Calculated properties

1. Ta-O bond breaking by NH3(aq) in Ta2O5 modeled as a TaO(OH)2-OTaO(OH)2 cluster, 3 further explicit waters, etchant at 1 mol/L, a path on which the metal first binds the new group: ωB97M-V/SMD//B3LYP-D4 (remark: this method missed its lab check; includes the metal's uptake of water; the metal may hold too few waters; forms with a further bridge, which can be much lower, were left out) ΔE_elec of TS1 (Ta–N formation, H transfer) vs. separated reactants -115.0 kJ mol⁻¹, TS2 electronic energy (Ta-O bond breaks, vs. free reactants) -118.4 kJ mol⁻¹
2. Mo (molybdenum) in Im-3m, #229, Cu-Cu pair (Cu on Mo's site), 108-site supercell: RPBE on rescaled r2SCAN geometries (remark: the same calculation in r2SCAN missed its lab check on indium's pairs in Cu and Ag) binding energy Eb in the most energetically favorable arrangement identified (positive values indicate attraction) 0.191 eV
3. Si (silicon) in Fd-3m, #227, Tl on Si's site at the 30° Shockley partial, Burgers vector 1/6⟨112⟩, line along ⟨110⟩, glide plane (111), core structure: glide set, with its core atoms paired along the line, one defect per 15.4 Å of line: HSE06 on r2SCAN geometries (remark: the same calculation in r2SCAN missed its lab check) defect–dislocation binding energy at EF = EV + 0.16 eV, positive for attraction 0.84 eV, defect–dislocation binding energy at EF = EV + 1.11 eV, positive for attraction 0.53 eV
4. α-cristobalite SiO2(101) with a single-silanol density of 4.9 nm⁻², band of the rock of CH3 bonded to C (mixed with the antisymmetric Hf-O stretch of O bonded to C and Hf; the 4th highest in wavenumber of 5 such; one mode per cell) at the reacting site after the step O-H* + Hf(OiPr)4 → O-Hf(OiPr)3* + iPrOH, 1.6 nm² cell: DFT-PBEsol (remark: not checked against measurements; another conformer than in r2SCAN+rVV10; the product may have lower forms) absolute IR intensity A per cell (E-field perpendicular to the surface) 8.1 km/mol
5. ScAl in Pm-3m, #221, free-standing 2.39 nm thick (110) film, 10 atomic layers, 300 K, current along [1-10]: PBEsol on rescaled r2SCAN geometries (remark: not checked against measurements) width-normalized ballistic conductance at ΔEF = -0.2 eV 11.8 G₀/nm, width-normalized ballistic conductance at ΔEF = -0.1 eV 11.1 G₀/nm, width-normalized ballistic conductance at ΔEF = +0.1 eV 11.6 G₀/nm, width-normalized ballistic conductance at ΔEF = +0.2 eV 12.4 G₀/nm
6. In-doped antipolar orthorhombic Pbca ZrO2 with 6.25% In on the cation sites and 1.56% charge-compensating O vacancies on the O sites, clamped to the polar phase's (111) plane at -2% biaxial strain, in its own lowest orientation, one quasi-random Zr30In2O63 cell: r2SCAN+rVV10 mean atomic charge of In from Bader analysis 2.01 e, mean atomic charge of Zr from Bader analysis 2.68 e, mean atomic charge of O from Bader analysis -1.34 e
7. 4H-silicon carbide, C_i-Mg_Si associate, 4H polytype, charge +1, spin 1/2, on the quasi-cubic site of Si, about Cs symmetry: DD-PBE0 on HSE06 geometries total spin population on the C atoms 0.79 electrons, total spin population on the Mg atoms 0.02 electrons, total spin population on the Si atoms 0.19 electrons
8. wurtzite zinc oxide in P6_3mc, #186, Li_i-Cu_Zn associate, charge +1, spin 1/2, about C1 symmetry, nucleus: O with 1 Cu at 1.96 Å and 3 Zn at 2.00 to 2.02 Å, 1.96 Å from the atom with the most spin: r2SCAN on HSE06 geometries ¹⁷O quadrupolar coupling constant CQ -2.29 MHz, site spin magnetisation (Voronoi-cell integration) 0.100 electrons